Simulation summary

TiTaNbC3 (I4mm), +1% uniaxial strain along [110], other dimensions held
functional: r²SCAN
average nearest-neighbor distance ⟨dNN⟩: 2.175 Å
shortest C–neighbor distance in the first coordination shell: 2.160 Å
d_max from C to its first coordination shell: 2.297 Å

GeSc2S2Te2 (I-4m2)
functional: PBEsol
formation energy per atom: -1.0 eV/atom

CdSnZn2O4 (Imm2)
functional: PBEsol
volume per atom: 16 A^3/atom

cubic cesium lead bromide
functional: LDA
computed minimum direct energy gap: 1.352 eV

sodium indate (NaInO2) (R-3m)
functional: PET-MAD-S 1.6+D3(BJ) (machine-learned potential)
volume per atom: 12 A^3/atom

HfZr2CN2 (Immm)
functional: PET-OMat-S (machine-learned potential)
volume per atom: 12 A^3/atom

Cu3In2AlO6 (C2/m)
functional: PBE
remark: doubtful: it includes the strain energy of another functional's geometry
formation energy per atom: -1.4 eV/atom

ZrNbBSi (R3m)
functional: PBE
density of states N(E) averaged over approximately EF ± 0.2 eV: 0.377 states/eV per atom
mean Fermi speed: 3.855 10⁵ m/s